Calculated properties

formula & symmetry & system & method & remark & result \\
\hline
the reaction Ir(EtCp)(cod)* → Ir(cyclo[CH2CH2CHCHCH2CHCHCH])(EtCp)* + H* on Ir(100) & - & cod: 1,5-cyclooctadiene & harmonic transition-state theory on RPBE//rev-vdW-DF2 & an adsorbate's ring lies on the surface, and has nearly left its metal & log10 of the backward rate constant in s⁻¹ (300 °C, per site at unit coverages) -6.3 \\
a-InGaZnO$_4$ (cooling rate 3 K/ps) & - & Zn atom (bonded to 4 O and 1 H; to 4 O without the defect; 1.73 Å from the defect) at an O vacancy holding one H (charge -1; as H on metal; the missing O was bonded to 1 In, 1 Ga and 1 Zn; nearest metals Zn at 1.7 Å, In at 2.0 Å, Ga at 2.6 Å, Ga at 3.4 Å and Ga at 3.6 Å) & r2SCAN & such values missed their lab check; a learned potential made the glass; metals trap two of the electrons, and in HSE06 such forms are almost never as stable as charge +1 & quadrupole coupling C_Q of ⁶⁷Zn 18.5 MHz; field-gradient asymmetry η 0.41 \\
4H-SiC & P6$_3$mc, no. 186 & F interstitial defect complexed with Si on the C site, quasi-cubic (k) C site, total magnetic moment 1 μB for q = +2 and 0 μB for q = +1, metastable configuration for q = +1 & HISS & one charge is never the lowest (negative U); such values missed their lab check & relaxation energy (charge +2, from the geometry of charge +1) 0.68 eV; Huang Rhys factor (charge +2, from the geometry of charge +1) 16; effective phonon energy (charge +2, along the +2/+1 configuration coordinate) 38 meV; relaxation energy (charge +1, from the geometry of charge +2) 0.90 eV; Huang Rhys factor (charge +1, from the geometry of charge +2) 17; effective phonon energy (charge +1, along the +2/+1 configuration coordinate) 48 meV \\
hydroxylated m-HfO$_2$($\bar{1}$11) slab with 2.3 singly coordinated and 2.3 bridge-bonded OH groups per nm² of surface & - & Si atom (in C3H9Si; bonded to 3 C, and to O of the surface) of reacted SiMe3F (split into C3H9Si (on O) and F (on Hf)), adsorbed at an areal density of 0.76/nm² & PBEsol ΔSCF on r2SCAN+rVV10 geometries & not checked against measurements; other products may be lower & core-level Si 2p3/2 binding-energy shift (relative to Si bonded to F and 3 C in gaseous SiMe3F) -0.64 eV \\
wurtzite AlN & P63mc & Y on Al's site next to a vacancy of N, charge +3, atom: Al with 4 N at 1.83 to 2.10 Å and 3 Al at 2.60 Å, 2.7 Å from the defect & r2SCAN & - & Bader charge of Al (ground state) 2.37 e; change in the Bader charge of Al (from the perfect crystal) -0.03 e \\
SiO$_2$(101) (α-cristobalite, single SiOH: 4.9 nm⁻²) & - & O atom (in H5O3Si2; bonded to 2 O) of the adsorbed product of the step O-SiH2(SiH3)* + O3 → O-SiH(SiH3)(OOOH)* (earlier: Si3H8 binds at O-H and loses SiH3 as SiH4), adsorbed at an areal density of 0.61/nm² & r2SCAN ΔSCF on r2SCAN+rVV10 geometries & not checked against measurements; the product may have lower forms & initial-state part of the O 1s shift (relative to O bonded to 2 O in gaseous O3) -4.49 eV \\
two P-for-Se substitutions on adjacent sites of one Se plane in free-standing 2H-phase monolayer WSe$_2$ & - & - & r2SCAN+rVV10 & such values missed their lab check & transition level above valence band (0/-1) 0.47 eV; transition level below conduction band (0/-1) 1.23 eV; transition level relative to the vacuum level (0/-1) -4.87 eV; transition level above valence band (-1/-2) 1.42 eV; transition level below conduction band (-1/-2) 0.28 eV; transition level relative to the vacuum level (-1/-2) -3.92 eV \\
Os & P6$_3$/mmc, no. 194 & vacancy-mediated migration of In, substitutional on the Os site, paired with V_Os & PBEsol on r2SCAN geometries & not checked against measurements & migration barrier (within the (001) plane) 3.38 eV; upper bound on the migration barrier (in all three dimensions) 3.54 eV; top of the highest hop in which the guest moves (above the lowest guest-vacancy pair) 1.17 eV; solute-vacancy binding energy (positive if they attract) 0.79 eV \\